Simulation summary

## tetragonal ZnIn<sub>2</sub>SnAs<sub>4</sub> (space group I-42m, #121), As antisite on the Zn site
a hydrogen-like model (on r2SCAN+rVV10's band mass) results
remark: a hydrogen-like estimate
donor level below the CBM (DD-RSH-CAM): 0.00 eV

## orthorhombic Ti<sub>2</sub>Sn<sub>3</sub>O<sub>10</sub> (space group Cmm2, #35), In-on-Ti substitution
the study of a defect in DD-RSH-CAM (with r2SCAN's lattice and size correction) results
donor level below the CBM (DD-RSH-CAM): 4.41 eV
DD-RSH-CAM acceptor transition level of the defect relative to the valence band maximum: 1.37 eV
deepest defect level from the nearest band edge (DD-RSH-CAM): 1.37 eV

## orthorhombic Bi<sub>2</sub>MoO<sub>6</sub> (space group Aea2, #41), Pd-on-Bi substitution
the study of a defect in DD-RSH-CAM (with r2SCAN's lattice and size correction) results
donor level below the CBM (DD-RSH-CAM): 2.89 eV
DD-RSH-CAM acceptor transition level of the defect relative to the valence band maximum: 1.29 eV
deepest defect level from the nearest band edge (DD-RSH-CAM): 1.29 eV

## monoclinic ordered Mg<sub>0.75</sub>Zn<sub>0.25</sub>O (space group Cm, #8), interstitial Al
a hydrogen-like model (on r2SCAN's band mass) results
remark: a hydrogen-like estimate
donor level below the CBM (DD-RSH-CAM): 0.11 eV

## AlS (space group R3m), interstitial F
the study of a defect in DD-RSH-CAM (with r2SCAN+rVV10's lattice and size correction) results
donor level below the CBM (DD-RSH-CAM): 0.47 eV
DD-RSH-CAM acceptor transition level of the defect relative to the valence band maximum: 2.23 eV
deepest defect level from the nearest band edge (DD-RSH-CAM): 0.47 eV

## wurtzite ZnO (space group P63mc), Ag on Zn's site
the study of a defect in DD-RSH-CAM (with r2SCAN's lattice and size correction) results
donor level below the CBM (DD-RSH-CAM): 2.67 eV
DD-RSH-CAM acceptor transition level of the defect relative to the valence band maximum: 2.04 eV
deepest defect level from the nearest band edge (DD-RSH-CAM): 1.88 eV

## Mg2C (space group Fm-3m), interstitial Cu
a hydrogen-like model (on r2SCAN's band mass) results
remark: a hydrogen-like estimate
donor level below the CBM (DD-RSH-CAM): 0.02 eV
deepest defect level from the nearest band edge (DD-RSH-CAM): 0.02 eV

## tetragonal lanthanum vanadate (space group I4<sub>1</sub>/amd, #141), vanadium antisite on the La site
the study of a defect in DD-RSH-CAM (with r2SCAN's lattice and size correction) results
donor level below the CBM (DD-RSH-CAM): 4.31 eV

## ZnGa2SiAs4 (space group I-42m), interstitial Mg
the study of a defect in DD-RSH-CAM (with r2SCAN's lattice and size correction) results
donor level below the CBM (DD-RSH-CAM): 0.18 eV
deepest defect level from the nearest band edge (DD-RSH-CAM): 0.36 eV

## monoclinic arsenic(II) sulfide (space group C2/c, #15), interstitial H
the study of a defect in DD-RSH-CAM (with r2SCAN+rVV10's lattice and size correction) results
donor level below the CBM (DD-RSH-CAM): 1.48 eV
DD-RSH-CAM acceptor transition level of the defect relative to the valence band maximum: 1.52 eV
deepest defect level from the nearest band edge (DD-RSH-CAM): 1.45 eV
ΔE<sub>form</sub>(H_i, q = +1, E<sub>F</sub> = E<sub>VBM</sub>) from DD-RSH-CAM with a H<sub>2</sub>(g) reservoir: 0.24 eV

## cubic magnesia (space group Fm-3m, #225), Ag-on-Mg substitution
the study of a defect in DD-RSH-CAM (with r2SCAN's lattice and size correction) results
donor level below the CBM (DD-RSH-CAM): 5.91 eV
DD-RSH-CAM acceptor transition level of the defect relative to the valence band maximum: 3.79 eV
deepest defect level from the nearest band edge (DD-RSH-CAM): 3.79 eV

## α-arsenic(III) selenide, interstitial Cd
the study of a defect in DD-RSH-CAM (in r2SCAN+rVV10's lattice) results
donor level below the CBM (DD-RSH-CAM): 0.79 eV
deepest defect level from the nearest band edge (DD-RSH-CAM): 0.79 eV